Simulation summary

anatase-type SnO2 (I41/amd)
functional: SCAN
hole conductivity effective mass (directional harmonic mean): 3.027 m_0

Ti6C5N (P-3m1)
functional: PW91
average DOS within approximately ±0.4 eV of the Fermi level: 0.207 states/eV per atom

nickeline (nickel arsenide), under biaxial strain of -2% in the (0001) plane
functional: PBEsol
remark: without LO-TO splitting
highest optical phonon frequency at Γ: 273 cm⁻¹

ScLaB2S6 (R-3, No. 148), lattice fixed to that of LuScB2S6
functional: revTPSS
remark: doubtful: the result may have an error that comes from the set-up or the analysis
hole conductivity effective mass (directional harmonic mean): 0.616 m_0

MoVO2 (P-3m1, No. 164)
functional: PBEsol
remark: doubtful
average DOS within approximately ±0.2 eV of the Fermi level: 0.590 states/eV per atom
mean Fermi velocity ⟨v_F⟩: 5.545 10⁵ m/s

InSc3N4 (C2/m, No. 12), under biaxial strain of -1% in the (001) plane
functional: PET-OMAD-S+D3(BJ) (machine-learned potential)
strain energy: 3.101 meV atom⁻¹
average of the two in-plane principal stresses (tension taken as positive): -4.495 GPa

W2MoSi6 (C222), at 2.5 GPa
functional: LDA
V/N: 13.0 Å³ per atom

silicon carbide (Pmma, No. 51)
functional: r2SCAN
longest C bond length in the first coordination shell: 1.569 Å

MnEuO2 (R-3m, No. 166), under biaxial strain of +1% in the (0001) plane
functional: MACE-MPA-0 (machine-learned potential)
remark: not the ground state
strain energy: 1.599 meV atom⁻¹
average of the two in-plane principal stresses (tension taken as positive): 1.804 GPa

Cu3Ag3N2 (P-4m2, No. 115), +1.5% strain applied along the [110] axis
functional: PBE
m_e*: 0.61 m_0

SnCu2Ag (Pmm2, No. 25), -1.5% strain applied along the [001] axis
functional: PET-OMat-S (machine-learned potential)
strain energy: 0.423 meV atom⁻¹
longitudinal stress in uniaxial tension (+) or compression (−): -0.543 GPa

SnZrO4 (Cmmm, No. 65), (010) plane strained biaxially by -3%, remaining dimensions unchanged
functional: MACE-MPA-0 (machine-learned potential)
lowest optical phonon frequency at Γ (imaginary shown as negative): 62.36 cm⁻¹

MoRuSe2Te2 (P2/m), at 4 GPa
functional: LAK
calculated band gap: 0.00 eV

Co4CuPd (P4/mmm, No. 123)
functional: PBE
remark: doubtful
average DOS within approximately ±0.2 eV of the Fermi level: 1.414 states/eV per atom

SnPbCs2F6 (P4/mmm, No. 123)
functional: mBJ
m_e*: 0.47 m_0

Al2Ga3InN6 (Cm, No. 8), under biaxial strain of -0.75% in the (001) plane
functional: PBE
calculated E_g (direct): 1.625 eV

NbZr2HfO8 (P-4m2, No. 115), +3% strain applied along the [100] axis
functional: PBEsol
V/N: 10.9 Å³ per atom

VWS2Se2, sheet
functional: r2SCAN
average DOS within approximately ±0.2 eV of the Fermi level: 0.515 states/eV per atom

Ru2Pt2GeSi3 (Pm, No. 6), under biaxial strain of +1.5% in the (001) plane
functional: PBEsol
remark: doubtful
average DOS within approximately ±0.2 eV of the Fermi level: 0.154 states/eV per atom

Au8O3S (P-42m, No. 111), under biaxial strain of +1.6% in the (001) plane
functional: HSE06@PBE
calculated E_g (direct): 1.495 eV

Sc8AlInN10 (P2/m), +4.5% biaxial strain in the (001) plane
functional: LDA
remark: doubtful
strain energy: 63.33 meV atom⁻¹

In2CaSbP (P63mc, No. 186)
functional: MACE-MPA-0 (machine-learned potential)
bulk elastic modulus: 41 GPa

NbTiN2 (P2/m, No. 10)
functional: PBEsol
calculated band gap: 0.00 eV

CrMoSi2 (P21, No. 4), under biaxial strain of -1.6% in the (001) plane
functional: MACE-MPA-0 (machine-learned potential)
strain energy: 8.065 meV atom⁻¹
average of the two in-plane principal stresses (tension taken as positive): -5.903 GPa

RhPt2 (P-3m1), +2.25% biaxial strain in the (0001) plane, other dimensions held
functional: revPBE
average DOS within approximately ±0.2 eV of the Fermi level: 2.001 states/eV per atom
mean Fermi velocity ⟨v_F⟩: 3.365 10⁵ m/s

Al3Zr3Y2 (Amm2, No. 38)
functional: PBE
density ρ: 4.902 g/cc
mean nearest-neighbor separation: 2.955 Å
cell parameter a: 5.003 Å
cell length b: 6.522 Å
cell parameter along the c axis: 11.05 Å
average distance from the Y site to its 12 nearest neighbors: 3.222 Å

Mg2PCl (R3m)
functional: PBE+D3(BJ)
density ρ: 1.958 g/cc
mean nearest-neighbor separation: 2.451 Å
cell parameter a: 4.218 Å
cell parameter along the c axis: 19.00 Å
average distance from the Cl site to its 3 nearest neighbors: 2.612 Å

HgGeSe2 (Pmn21), -1.2% biaxial strain in the (001) plane
functional: PBEsol
strain energy: 1.428 meV atom⁻¹
average of the two in-plane principal stresses (tension taken as positive): -0.779 GPa

rock-salt tin selenide
functional: PW91
ΔH_f: -0.44 eV atom⁻¹
experiment: SnSe (Pnma): formation enthalpy = -0.459 eV/atom

GaAlS3 (R-3c)
functional: HSE06@PBE
calculated E_g (direct): 2.470 eV

AlGaB2N4 (P3m1, No. 156)
functional: PET-MAD-S 1.6 (machine-learned potential)
C44: 126.5 GPa

potassium tetrafluoroscandate (I-4m2, No. 119), lattice fixed to that of KGaF4
functional: PBE+SOC
calculated E_g (direct): 6.369 eV